r2SCAN+D4 predicts that BiTeI (P3m1) has a volume of 39.0 Å³/atom.

r2SCAN gives MgScTi2CN3 (R3m) a volume of 10.3 Å³/atom.

r2SCAN gives δ-Pd2Al3 (P-3m1) a volume of 15.9 Å³/atom.

r2SCAN+rVV10 gives K2ZnZrSe3S (Cm) a volume of 25.4 Å³/atom.

r2SCAN predicts that Fe3GaSi2 (P6/mmm) has a volume of 13.5 Å³/atom.

HSE06 gives Cu2BeSiTe4 (I-4) a volume of 25.2 Å³/atom.

r2SCAN gives CsTa13GaBi4 (P4mm) a volume of 23.6 Å³/atom.

r2SCAN+rVV10 predicts that NaRhBi (I4/mmm) has a volume of 22.3 Å³/atom.